Calculated properties

Calculations on the reaction O-Ni(dmamp)* + H2O → O-Ni(OH)* + Hdmamp (co-reactant's ligand exchange; following O-H* + Ni(dmamp)2 → O-Ni(dmamp)* + Hdmamp; the grafted Ni is bonded to one O and one OH of the surface; dmamp = 1-dimethylamino-2-methyl-2-propoxo) on hydroxylated α-cristobalite SiO2(101) with 4.9 single silanols per nm² (1.63 nm² simulation cell) with ωB97M-V//r2SCAN+rVV10 (remark: not checked against measurements; the reference surface isn't in its lowest form; the reference surface relaxed to a lower form) yield a ΔE_des of the gaseous product of 1.46 eV.